Simulation summary

| compound | symmetry | theory | C44 [GPa] | Poisson's ratio (Voigt–Reuss–Hill average) |
|---|---|---|---|---|
| Li₂AgIn | Fm3̄m, No. 225 | rVV10 | 33.53 | 0.300 |